Computed values

crystal; space group; case; functional; remark; result; experiment
TiRhAs; F-43m; -; LAK; -; effective mass of electrons 0.63 m0; -
rhombohedral ordered IrAsSe0.75S0.25; R3, #146; -; HSE06; without LO-TO splitting; maximum zone-center phonon frequency (no LO-TO splitting) 371 cm⁻¹; -
trigonal Mo3SnS7Te; P3m1, #156; -; HISS+SOC; -; electronic density of states near the Fermi level (within about 0.4 eV) 0.054 states/eV per atom; -
monoclinic Cd2Mg3ZnS6; Cm, #8; -; WC; -; formation energy -1.06 eV atom⁻¹; -
tetragonal Nb4Au; I4/m, #87; -; PBEsol; without LO-TO splitting; maximum zone-center phonon frequency (no LO-TO splitting) 229 cm⁻¹; -
hexagonal KZnP; P6_3/mmc, #194; on the lattice of RbZnP; HSE06; without LO-TO splitting; maximum zone-center phonon frequency (no LO-TO splitting) 309 cm⁻¹; -
tetragonal TiNbGe; I4/mmm, #139; on the lattice of TiVGe; PET-OMat-S (machine-learned potential); -; lowest Γ-point phonon frequency excluding acoustic modes (imaginary reported as negative) 112.8 cm⁻¹; -
MgZrPtAg; F-43m; -; PBEsol; -; "electronic density of states near the Fermi level (within about 0.2 eV) 0.686 states/eV per atom; avg. Fermi velocity vF 4.221 10⁵ m/s; VRH shear modulus G 37.86 GPa; Young's modulus (Voigt–Reuss–Hill average) 103.8 GPa; second-order elastic constant C11 164.2 GPa; second-order elastic constant C12 118.3 GPa"; -
tetragonal Sc2RuPt; P4/mmm, #123; +3% biaxial strain in the (100) plane; HSE06; -; "strain energy Es 29.72 meV atom⁻¹; average of the two in-plane principal stresses (tension taken as positive) 9.065 GPa"; -
cubic CdO; Fm-3m, #225; -; HSE06; -; theoretical VBM–CBM gap 0.89 eV; optical gap 2.29 eV (polycrystal, direct, Burstein-shifted, electron concentration 0.9 to 1.6e20 cm-3, photocurrent quantum yield spectra)
tetragonal BeCd3Te4; I-42m, #121; -; PET-OMAD-S (machine-learned potential); -; "VRH shear modulus G 17.58 GPa; Young's modulus (Voigt–Reuss–Hill average) 46.46 GPa; second-order elastic constant C11 58.69 GPa; second-order elastic constant C12 34.93 GPa; second-order elastic constant C13 36.34 GPa; second-order elastic constant C33 57.55 GPa"; -
monoclinic ordered MgHf0.5Zr0.5N2; P2/m, #10; +3.6% biaxial strain in the (010) plane; PET-OMat-S (machine-learned potential); -; "strain energy Es 36.09 meV atom⁻¹; average of the two in-plane principal stresses (tension taken as positive) 13.33 GPa"; -
tetragonal Ga6P3As2Sb; P-4m2, #115; -; r2SCAN; -; hole conductivity effective mass (directional harmonic mean) 0.177 m0; -
WPtCd; P4/nmm; -1.5% biaxial strain in the (001) plane; r2SCAN; -; "a-axis lattice constant 2.758 angstrom; c 13.09 angstrom; crystal density 16.39 g/cm3; mean nearest-neighbour distance 2.738 angstrom; minimum first-shell distance around Cd 2.758 angstrom; distance from Cd to its farthest first-shell neighbor 3.280 angstrom"; -
trigonal TiMo3S2Se6; P3m1, #156; -4.5% biaxial strain in the (0001) plane; rVV10; -; average volume per atom 19.6 Å³/atom; -
cubic NiGaAl; F-43m, #216; on the lattice of CuGaAl; SevenNet-0 (machine-learned potential); -; lowest Γ-point phonon frequency excluding acoustic modes (imaginary reported as negative) 141.4 cm⁻¹; -